First-principles data

formula & system & functional & remark & result \\
\hline
Ru (0001), bare & reaction [C2H4S2]H* + Hf(NMe2)4 → [C2H4S2]Hf(NMe2)3* + HNMe2 (Hf(NMe2)4 = tetrakis(dimethylamido)hafnium) at a full inhibitor layer of 1,2-ethanedithiol (bound by ethanedithiol → C2H5S2* + ½ H2; 3.2 per nm²), less one molecule per cell,, in-plane cell area 1.57 nm² & r2SCAN+rVV10 & - & Bader charge of the reacting S atom at the transition state -0.31 e; Bader charge of the reacting H atom at the transition state 0.23 e; Bader charge of the reacting Hf atom at the transition state 2.40 e; Bader charge of the reacting N atom at the transition state -1.24 e \\
non-crystalline SiO2 with 4.1 surface OH groups per square nanometer & reaction O-[C3H9Si]* + Cu(hfac)2 → O-Cu(hfac)* + [C3H9Si]hfac (Cu(hfac)2 = bis(hexafluoroacetylacetonato)copper) at a full inhibitor layer of (dimethylamino)trimethylsilane (bound by SiMe3(NMe2) + H* → SiC3H9* + C2H7N; 2.8 per nm²), less one molecule per cell,, 1.45 nm² periodic slab, gas held at 10 Pa & transition-state theory on HSE06-D3(BJ)//r2SCAN+rVV10 & not checked against measurements; from a constrained structure, not a true saddle; one patch of a glass that a learned potential made; the slab has a lower form; with estimated vibrations & log10 of the rate constant of the reaction from the adsorbed state in s⁻¹ (250 °C) -10.8 \\